Simulation summary

(010)-oriented scandium(III) sulfide surface in C2/c, thickness t = 16.3 Å | DFT-HSE06 | VBM depth below vacuum 6.28 eV
MnS6F2 in C2/m, nanosheet, 2 layers thick | HSE12s (remark: not the ground state) | VBM depth below vacuum 6.37 eV
(010)-oriented β-boron oxide surface, thickness t = 4.6 Å | DFT-HSE06 | VBM depth below vacuum 9.05 eV
Na2AgCl3 in I4/mmm, (110) surface, 11.1 Å film | AM05 | VBM depth below vacuum 5.25 eV
SiSTe in P2_1/c, nanosheet, 2 layers thick | r2SCAN+rVV10 | VBM depth below vacuum 5.88 eV
TaWReS6 in Cm, nanosheet, 2 layers thick | optB88-vdW (remark: doubtful) | VBM depth below vacuum 5.45 eV
(110)-oriented chalcopyrite silver indium selenide surface, thickness t = 6.4 Å | SCAN | VBM depth below vacuum 5.89 eV
CdSnO3 in Pnma, (001) surface, 11.0 Å film | WC | VBM depth below vacuum 6.66 eV
(010)-oriented AgCdGaTe3 surface in Cm, thickness t = 6.7 Å | HISS+SOC | VBM depth below vacuum 5.73 eV
(010)-oriented CsCNSe surface in Pnma, thickness t = 15.9 Å | DFT-HSE06 | VBM depth below vacuum 5.80 eV
(110)-oriented cesium silver iron chloride surface in Fm-3m, thickness t = 7.1 Å | AM05 (remark: not the ground state) | VBM depth below vacuum 5.66 eV
(100)-oriented K2NiF4-type dicalcium silicate surface in I4/mmm, thickness t = 7.1 Å | r2SCAN+D3(BJ) | VBM depth below vacuum 4.20 eV
ScInN2 in Pmc21, (010) surface, 6.1 Å film | DFT (LDA) | VBM depth below vacuum 5.58 eV
(010)-oriented RbHgF2Br surface in P2_1/m, thickness t = 7.3 Å | r2SCAN+D3(BJ)-ATM | VBM depth below vacuum 6.54 eV
uranyl metaborate in C2, nanosheet, 1L nanosheet | HSE06+D3(BJ) | VBM depth below vacuum 9.27 eV
NbN in I41md, (110) surface, 5.1 Å film | LAK | VBM depth below vacuum 3.05 eV
(10-10)-oriented Zn3SeTe2 surface in P6_3mc, thickness t = 3.6 Å | DFT-PBEsol | VBM depth below vacuum 5.34 eV
(110)-oriented B4CO4 surface in I-4, thickness t = 8.1 Å | DFT-r2SCAN | VBM depth below vacuum 7.22 eV
(010)-oriented ordered Si0.5Ge0.5 surface in P2_1/m, H-capped slab of thickness 3.9 Å | DFT (LDA) | VBM depth below vacuum 5.10 eV
(11-20)-oriented Ba2Zn2O2SeTe surface in P3m1, thickness t = 8.4 Å | DFT-r2SCAN | VBM depth below vacuum 4.42 eV
(010)-oriented SnSe3 surface in P2_1/m, thickness t = 8.2 Å | DFT-r2SCAN | VBM depth below vacuum 5.33 eV
(11-20)-oriented MgTiN2 surface in R-3m, thickness t = 10.5 Å | DFT (LDA) | VBM depth below vacuum 4.37 eV
(110)-oriented TiSnS4 surface in Imma, thickness t = 5.0 Å | DFT-PBEsol | VBM depth below vacuum 6.01 eV
(10-10)-oriented Ca2PbBr6 surface in P-31m, thickness t = 18.9 Å | r2SCAN+rVV10 | VBM depth below vacuum 6.52 eV